{"formula": "orthorhombic TaCoNi₂", "sg": "Amm2, orthorhombic", "case": "+1.5% biaxial strain in the (001) plane", "xc": "LDA (VWN)", "near-Fermi-level density of states (DOS, window half-width ≈ 0.2 eV) [states/eV per atom]": 0.431}
{"formula": "monoclinic Ru₃Pt₂Ag", "sg": "Cm, monoclinic", "xc": "r²SCAN", "near-Fermi-level density of states (DOS, window half-width ≈ 0.2 eV) [states/eV per atom]": 1.084}
{"formula": "monoclinic LaYAg₃Zn", "sg": "Cm, monoclinic", "case": "-2% biaxial strain in the (100) plane", "xc": "GGA-PBEsol", "near-Fermi-level density of states (DOS, window half-width ≈ 0.2 eV) [states/eV per atom]": 0.622, "strain energy per atom [meV atom⁻¹]": 4.962, "average in-plane stress (σxx + σyy)/2 (tensile > 0) [GPa]": -1.838}
{"formula": "tetragonal Ir₃Pt₄Cu", "sg": "P4/mmm, tetragonal", "xc": "HSE06", "near-Fermi-level density of states (DOS, window half-width ≈ 0.2 eV) [states/eV per atom]": 0.843, "Voigt–Reuss–Hill shear modulus [GPa]": 114.8, "E_Hill [GPa]": 303.5, "elastic modulus C11 [GPa]": 432.1, "elastic modulus C12 [GPa]": 212.4, "elastic modulus C13 [GPa]": 225.8}
{"formula": "hafnium tin carbide MAX phase", "xc": "GGA-PBEsol", "near-Fermi-level density of states (DOS, window half-width ≈ 0.2 eV) [states/eV per atom]": 0.375}
{"formula": "trigonal NiS₂ (nickel disulfide)", "sg": "P3̄m1, trigonal", "xc": "r2SCAN+D3(BJ)", "near-Fermi-level density of states (DOS, window half-width ≈ 0.2 eV) [states/eV per atom]": 0.404, "⟨vF⟩ [10⁵ m/s]": 4.176, "Voigt–Reuss–Hill shear modulus [GPa]": 33.80, "E_Hill [GPa]": 85.52, "elastic modulus C11 [GPa]": 219.6, "elastic modulus C12 [GPa]": 70.85}
{"formula": "monoclinic Hf₂Nb₃Te₄", "sg": "Cm, monoclinic", "case": "+2.4% shear strain between [001] and [010]", "xc": "r2SCAN+D3(BJ)-ATM", "near-Fermi-level density of states (DOS, window half-width ≈ 0.2 eV) [states/eV per atom]": 0.392}
{"formula": "orthorhombic V₃GeN", "sg": "Cmcm, orthorhombic", "case": "+1.2% biaxial strain in the (001) plane", "xc": "r²SCAN", "near-Fermi-level density of states (DOS, window half-width ≈ 0.2 eV) [states/eV per atom]": 0.709, "strain energy per atom [meV atom⁻¹]": 2.724, "average in-plane stress (σxx + σyy)/2 (tensile > 0) [GPa]": 3.048}
{"formula": "orthorhombic Sc₂Ir₂Zn", "sg": "Immm, orthorhombic", "xc": "r²SCAN", "near-Fermi-level density of states (DOS, window half-width ≈ 0.2 eV) [states/eV per atom]": 0.505}
{"formula": "trigonal TaOsAgO₆", "sg": "P312, trigonal", "case": "+1% biaxial strain in the (0001) plane", "xc": "r²SCAN", "near-Fermi-level density of states (DOS, window half-width ≈ 0.2 eV) [states/eV per atom]": 0.242, "spin polarization P close to the Fermi level [%]": 99.75, "highest spin magnetic moment among all atomic sites [μB]": 1.603, "strain energy per atom [meV atom⁻¹]": 2.069, "average in-plane stress (σxx + σyy)/2 (tensile > 0) [GPa]": 2.871}
{"formula": "γ-MoNi₃", "case": "+2.4% biaxial strain in the (010) plane, other dimensions held", "xc": "r²SCAN", "near-Fermi-level density of states (DOS, window half-width ≈ 0.2 eV) [states/eV per atom]": 0.720, "strain energy per atom [meV atom⁻¹]": 22.91, "average in-plane stress (σxx + σyy)/2 (tensile > 0) [GPa]": 12.48}
{"formula": "hexagonal ScV₂", "sg": "P6/mmm, hexagonal", "xc": "HSE12s", "near-Fermi-level density of states (DOS, window half-width ≈ 0.2 eV) [states/eV per atom]": 0.602, "⟨vF⟩ [10⁵ m/s]": 4.043}
{"formula": "rhombohedral AgAl₄", "sg": "R3̄m, rhombohedral", "case": "-3.6% uniaxial strain along [1-100]", "xc": "optB86b-vdW", "near-Fermi-level density of states (DOS, window half-width ≈ 0.2 eV) [states/eV per atom]": 0.308}
{"formula": "orthorhombic Ti₂Cu₃Ag₃", "sg": "Pmm2, orthorhombic", "case": "+1.2% biaxial strain in the (001) plane", "xc": "r²SCAN", "near-Fermi-level density of states (DOS, window half-width ≈ 0.2 eV) [states/eV per atom]": 0.684, "strain energy per atom [meV atom⁻¹]": 2.610, "average in-plane stress (σxx + σyy)/2 (tensile > 0) [GPa]": 2.410}
{"formula": "hexagonal LaCu₂Ga", "sg": "P6₃/mmc, hexagonal", "xc": "BEEF-vdW", "remark": "doubtful", "near-Fermi-level density of states (DOS, window half-width ≈ 0.2 eV) [states/eV per atom]": 0.925}
{"formula": "tetragonal BaAgGa₃", "sg": "I4mm, tetragonal", "xc": "SCAN+rVV10", "near-Fermi-level density of states (DOS, window half-width ≈ 0.2 eV) [states/eV per atom]": 0.402}
{"formula": "rhombohedral PtRu", "sg": "R3̄m, rhombohedral", "xc": "LDA+SOC", "near-Fermi-level density of states (DOS, window half-width ≈ 0.2 eV) [states/eV per atom]": 1.382}
{"formula": "tetragonal Ta₅Nb₃", "sg": "P4/mmm, tetragonal", "xc": "r²SCAN", "near-Fermi-level density of states (DOS, window half-width ≈ 0.2 eV) [states/eV per atom]": 1.391}
{"formula": "rhombohedral Al₅NAs₂Bi₂", "sg": "R3m, rhombohedral", "xc": "r²SCAN", "near-Fermi-level density of states (DOS, window half-width ≈ 0.2 eV) [states/eV per atom]": 0.151}
{"formula": "tetragonal Mo₆AlSi", "sg": "P4/mmm, tetragonal", "case": "on the lattice of Fe6AlSi", "xc": "LDA", "near-Fermi-level density of states (DOS, window half-width ≈ 0.2 eV) [states/eV per atom]": 0.680}
{"formula": "tetragonal TaNbCo₄Mo₂", "sg": "P4̄m2, tetragonal", "case": "+1.5% biaxial strain in the (001) plane", "xc": "r²SCAN", "near-Fermi-level density of states (DOS, window half-width ≈ 0.2 eV) [states/eV per atom]": 1.296, "strain energy per atom [meV atom⁻¹]": 3.243, "average in-plane stress (σxx + σyy)/2 (tensile > 0) [GPa]": 3.119}
{"formula": "tetragonal NaRuFeP₂", "sg": "I4̄m2, tetragonal", "xc": "GGA-PBEsol", "near-Fermi-level density of states (DOS, window half-width ≈ 0.2 eV) [states/eV per atom]": 0.610}
{"formula": "NiPd5Si3", "sg": "I-4m2", "case": "-1.5% uniaxial strain along [100]", "xc": "r²SCAN", "near-Fermi-level density of states (DOS, window half-width ≈ 0.2 eV) [states/eV per atom]": 0.503, "strain energy per atom [meV atom⁻¹]": 1.336, "uniaxial tensile stress (negative in compression) [GPa]": -0.375}
{"formula": "Ti2RhAl2", "sg": "R3m", "xc": "LDA", "near-Fermi-level density of states (DOS, window half-width ≈ 0.2 eV) [states/eV per atom]": 0.910}
{"formula": "NiPtBi3", "sg": "P21/m", "case": "at 2 GPa", "xc": "HSE06", "near-Fermi-level density of states (DOS, window half-width ≈ 0.2 eV) [states/eV per atom]": 0.400}
{"formula": "tetragonal Ta₃Ag₂", "sg": "I4/mmm, tetragonal", "xc": "r²SCAN", "near-Fermi-level density of states (DOS, window half-width ≈ 0.2 eV) [states/eV per atom]": 0.574}
{"formula": "rhombohedral CoNi₄", "sg": "R3̄m, rhombohedral", "xc": "PBEsol+SOC", "near-Fermi-level density of states (DOS, window half-width ≈ 0.2 eV) [states/eV per atom]": 1.354, "highest spin magnetic moment among all atomic sites [μB]": 1.659, "maximum magnitude of the site-projected orbital moment [μB]": 0.070}
{"formula": "Ti3Cu", "sg": "Pm-3m", "xc": "r²SCAN", "near-Fermi-level density of states (DOS, window half-width ≈ 0.2 eV) [states/eV per atom]": 1.602, "⟨vF⟩ [10⁵ m/s]": 1.619}
{"formula": "hexagonal Hf₄AlC₂As", "sg": "P6̄m2, hexagonal", "xc": "rMS-RPBEl", "near-Fermi-level density of states (DOS, window half-width ≈ 0.2 eV) [states/eV per atom]": 0.416}
{"formula": "tetragonal ScNiBi₂", "sg": "P4/nmm, tetragonal", "case": "at 2 GPa", "xc": "GGA-PBEsol", "near-Fermi-level density of states (DOS, window half-width ≈ 0.2 eV) [states/eV per atom]": 0.623}
{"formula": "cubic Ba₄Pd", "sg": "Pm3̄m, cubic", "xc": "r²SCAN", "near-Fermi-level density of states (DOS, window half-width ≈ 0.2 eV) [states/eV per atom]": 0.802, "Voigt–Reuss–Hill shear modulus [GPa]": 8.21, "E_Hill [GPa]": 20.73, "elastic modulus C11 [GPa]": 25.58, "elastic modulus C12 [GPa]": 9.08, "elastic modulus C44 [GPa]": 8.18}
{"formula": "orthorhombic WAs₂ (tungsten diarsenide)", "sg": "Cmc2₁, orthorhombic", "case": "-1.5% uniaxial strain along [001], other dimensions held", "xc": "r²SCAN", "near-Fermi-level density of states (DOS, window half-width ≈ 0.2 eV) [states/eV per atom]": 0.182, "strain energy per atom [meV atom⁻¹]": 3.462, "uniaxial tensile stress (negative in compression) [GPa]": -4.270}